First-principles data

At the PBEsol level, Mg3BeSeTeS2 [#8] (uniaxial [010] strain of +1.6%, laterally clamped) shows a softest optical mode frequency at q = 0 (negative if unstable) of 59.36 cm⁻¹, a ⟨ε∞⟩ of 5.101 and an orientationally averaged refractive index in the long-wavelength limit of 2.259.
According to HISS, Zn2Rb2OSeS [#8] has a polycrystalline longitudinal sound velocity of 3.689 km/s, a shear sound speed (polycrystalline) of 2.147 km/s and a Debye temperature from elastic constants of 249.3 K.
At the OFR2 level, GaAl2Sc3N6 [#156] shows an effective mass of electrons of 0.28 m_e.
At the r2SCAN level, PbGe3O8 [#10] shows a mass per unit volume of 7.357 g/cm³, an average nearest-neighbour interatomic distance of 1.911 Å, an a of 4.516 Å, a cell length b of 2.989 Å, a unit cell dimension c of 9.249 Å and a β (conventional cell) of 90.28 degrees.
At the LAK level, CdSc2In [C2/m] shows a density of electronic states g(E) within roughly 0.4 eV on either side of the Fermi level of 0.680 states/eV per atom.
At the PBEsol level, 1T-VSe2 [#164] ((0001) in-plane biaxial strain of +1.6%) shows a density of electronic states g(E) within roughly 0.2 eV on either side of the Fermi level of 0.586 states/eV per atom, a mean carrier speed at the Fermi energy of 2.335 10⁵ m/s, a spin polarization near the Fermi level of 20.52 % and a max. atomic spin moment ms of 0.847 Bohr magnetons.
At the SevenNet-0 (machine-learned potential) level, V3P [#223] shows a polycrystalline shear modulus in the Voigt-Reuss-Hill approximation of 55.34 GPa, a Young's modulus (Voigt–Reuss–Hill average) of 151.6 GPa, a second-order elastic constant C11 of 294.3 GPa, a second-order elastic constant C12 of 142.5 GPa, a second-order elastic constant C44 of 44.70 GPa and a VRH Poisson's ratio of 0.369.
According to r²SCAN0+SOC, chalcopyrite GaAgS2 [#122] has a theoretical band gap Eg of 3.23 eV. As measured, GaAgS2 (I-42d) has a band gap of 2.6 eV.